We ran LDA on a two-dimensional (2D) nanosheet of IMgPZn (+1% in-plane uniaxial strain perpendicular to the shortest lattice vector) and found that its E_strain is 0.608 meV per atom and its uniaxial stress as force per unit width (positive for tension) is 0.602 N/m.
We ran PBEsol on AsLi6NbO8 [P2] (ε_[010] = +3%, uniaxial) and found that its E_strain is 3.045 meV per atom and its σ (uniaxial, tension positive) is 3.629 GPa.
We ran PET-MAD-S 1.6 (machine-learned potential) on orthorhombic B4Fe ((100)-plane biaxial strain: -2.4%, cell clamped out of plane) and found that its E_strain is 17.89 meV per atom and its ⟨σ_∥⟩ (tension positive) is -17.86 GPa.
We ran PET-OMat-S (machine-learned potential) on AuCu6 [R-3m] (-1% uniaxial strain along [0001]) and found that its E_strain is 0.640 meV per atom and its σ (uniaxial, tension positive) is -1.584 GPa.
We ran SevenNet-0 (machine-learned potential) on Fe5Ti3 [Im-3m] (-3% (001) biaxial strain) and found that its E_strain is 15.02 meV per atom and its ⟨σ_∥⟩ (tension positive) is -5.926 GPa.
We ran PET-OMAD-S (machine-learned potential) on ordered Ta0.5Nb0.5WMo [Amm2] (ε_[010] = -1%, uniaxial) and found that its E_strain is 1.142 meV per atom and its σ (uniaxial, tension positive) is -2.210 GPa.
We ran SevenNet-l3i5 (machine-learned potential) on Ba2TiTaO6 [P4/mmm] (-3% biaxial strain in the (001) plane) and found that its E_strain is 28.55 meV per atom and its ⟨σ_∥⟩ (tension positive) is -11.85 GPa.
We ran EAM (force field) on CsCl-type CuZr ((111)-plane biaxial strain: +2%, cell clamped out of plane) and found that its E_strain is 11.50 meV per atom and its ⟨σ_∥⟩ (tension positive) is 5.258 GPa.
When Al5V2 [P4/mbm] (-0.5% (001) biaxial strain) is calculated with PET-MAD-S 1.6 (machine-learned potential), the E_strain is 0.797 meV per atom and the ⟨σ_∥⟩ (tension positive) is -1.637 GPa.
We ran PBEsol on a sheet of InGaSSe (-1% biaxial strain in its plane) and found that its E_strain is 2.045 meV per atom and its average in-plane stress (tensile positive) is -0.906 N/m.
We ran PBE+D3(BJ) on ZrTiS4 [P-3m1] (-1.2% biaxial strain in the (0001) plane) and found that its E_strain is 3.335 meV per atom and its ⟨σ_∥⟩ (tension positive) is -2.106 GPa.
We ran PET-OMat-S (machine-learned potential) on AsGa (-1.5% (001) biaxial strain) and found that its E_strain is 3.632 meV per atom and its ⟨σ_∥⟩ (tension positive) is -1.629 GPa.